rocksalt barium selenide (space group Fm-3m, no. 225), neutral oxygen at an interstitial site, 32 atoms per supercell / HSE03 / calculated widest gap near the Fermi level: 2.626 eV / calculated gap between filled and empty levels: 2.626 eV; vs measured: undoped BaSe (NaCl type, Fm-3m): band gap 3.42 eV (single crystal, 2 K, indirect, X conduction band to Gamma valence band)
W12TaMo (space group P-1, no. 2) / GFN1-xTB (tight binding) / transverse speed of sound in a polycrystal: 2.876 km/s / elastic Debye temperature: 372.7 K
In2PAs (space group R3m, no. 160), (11-20) facet, thickness t = 6.4 Å / DFT-PBE / mean distance to the nearest neighbour: 2.591 Å / distance between the film's outermost nuclei: 4.897 Å / shortest distance between two atoms: 2.543 Å
Na2Ba6BiSbO12 (space group R-3, no. 148) / DFT-PBE / hole mass (harmonic mean over directions): 2.314 m_e
PbTiO2S (space group P4mm, no. 99), neutral titanium antisite on the lead site, 30 atoms per supercell / DFT-PBE / net spin moment of the cell: 1.999 μB / largest spin moment on one atom: 0.613 μB
W3MoSe4S4 (space group Pm, no. 6) / LDA+SOC (remark: doubtful: it includes the strain energy of another functional's geometry) / energy of formation: -0.8 eV/atom
BaPbNb2O6 (space group P4/mmm, no. 123) / vdW-DF2 / calculated band gap: 0.0 eV
Hf2Si3C5 (space group Cm, no. 8), substitutional vanadium impurity at the hafnium site (site 1 of 2), sublattice concentration 1/6 / WC (remark: doubtful: the moment doesn't fit the electron count, so bands are partly filled on this k-mesh) / net spin moment of the cell: 0.750 μB / largest spin moment on one atom: 0.368 μB
Al2AsP (space group P3m1, no. 156), (11-20) facet, thickness t = 3.9 Å / rSCAN / ionization energy: 6.1 eV
Hf3Ti2N5 (space group C2/m, no. 12), (100) facet, thickness t = 9.1 Å / PET-MAD-S 1.6 (machine-learned potential) / surface energy: 2.8 J/m2
CdSiCTe (space group R3m), (11-20) surface, 5.8 Å film / DFT-r2SCAN / surface energy: 0.5 J/m2
wurtzite CdS (space group P63mc), Ga substituting for Cd, 1 in 18 / DFT-PBE (remark: doubtful: it includes the strain energy of another functional's geometry) / substitution energy: 0.7 eV
Ga4SeS3 (space group P3m1, no. 156), substitutional bromine impurity at the selenium site, doped at 1 in 4, biaxially strained by -2.4% in the (0001) plane / PBE+D3(BJ) (remark: doubtful: the moment doesn't fit the electron count, so bands are partly filled on this k-mesh) / net spin moment of the cell: 0.778 μB / largest spin moment on one atom: 0.049 μB
HZO (space group Pmmm, no. 47) / SevenNet-0 (machine-learned potential) / energy of formation: -3.4 eV/atom
TaW2N3 (space group P-62m, no. 189), (10-10) facet, thickness t = 12.9 Å / DFT-PBEsol (remark: doubtful) / density of states within about 0.2 eV of the Fermi level: 0.492 states/eV per atom
Ga3AlAs4 (space group R3m, no. 160), (11-20) facet, thickness t = 6.0 Å / DFT-r2SCAN / ionization energy: 5.3 eV
indium monosulfide (space group P6_3/mmc, no. 194), isolated sheet, number of layers: 4 / PBE+D3(BJ) / mean distance to the nearest neighbour: 2.531 Å / height between the outermost atoms: 29.38 Å / mean spacing of the layers: 8.069 Å
AlIn3P4 (space group P-43m, no. 215) / SevenNet-0 (machine-learned potential) / energy of formation: -0.3 eV/atom
In4NP2As (space group R3m, no. 160), (11-20) facet, thickness t = 10.1 Å / PET-OMat-S (machine-learned potential) / surface energy: 0.4 J/m2
L10-ordered MnGa, (110) facet, thickness t = 15.3 Å / DFT-r2SCAN / work function: 4.6 eV
Al6As3SbP2 (space group Cm, no. 8) / LAK / calculated widest gap near the Fermi level: 1.880 eV / calculated gap between filled and empty levels: 1.880 eV
BaCuGaP2 (space group I-4m2, no. 119), neutral gallium-site vacancy, 25-atom supercell, elemental reference states / DFT-PBE (remark: doubtful: it includes the strain energy of another functional's geometry) / defect formation energy: 1.3 eV
molybdenum, (111) facet, thickness t = 7.2 Å / DFT-PBE / work function: 4.1 eV; vs measured: work function 4.37 eV (single crystal, (111) face, recommended from several methods)
β-antimony(III,V) oxide (space group C2/c, no. 15), (001) facet, thickness t = 9.1 Å / DFT-PBEsol / work function: 5.4 eV
vanadium mononitride (space group F-43m, no. 216) / r2SCAN+rVV10 (remark: doubtful: it includes the strain energy of another functional's geometry) / energy of formation: -1.0 eV/atom; vs measured: VN (face centred cubic, Fm-3m): formation enthalpy -218 kJ/mol, or -1.13 eV/atom
Ge8S2Se3Te3 (space group Pm, no. 6), neutral interstitial tellurium, 32 atoms per supercell / rVV10 / calculated widest gap near the Fermi level: 0.526 eV / calculated gap between filled and empty levels: 0.526 eV
SrIrP (space group P2_13, no. 198), neutral iridium-site vacancy, 24 atoms per supercell / DFT-PBEsol / density of states within about 0.4 eV of the Fermi level: 0.313 states/eV per atom
YSc2Al2N5 (space group Immm, no. 71) / DFT-PBE (remark: doubtful: it includes the strain energy of another functional's geometry) / energy of mixing from YSc4N5 and YAl4N5 in the Immm structure: 101.0 meV/atom
Li2PdO2 (space group Immm), (010) surface, 3.8 Å film / HSE06@PBE / electron affinity: 2.0 eV
Al5N2PAs2 (space group R3m, no. 160), neutral aluminum-site vacancy (site 4 of 5), 30-atom supercell, elemental reference states / PBE+D3(BJ) (remark: doubtful: it includes the strain energy of another functional's geometry) / defect formation energy: 2.4 eV
hexagonal La2O3 (space group P-3m1), (0001) surface, 12.1 Å film / DFT-r2SCAN (remark: doubtful: it includes the strain energy of another functional's geometry) / surface energy: 0.8 J/m2
MoSeTe, sheet / DFT-PBEsol / lattice constant a: 3.380 Å / mean distance to the nearest neighbour: 2.585 Å / height between the outermost atoms: 3.469 Å / mean distance from Se to its 3 nearest neighbours: 2.529 Å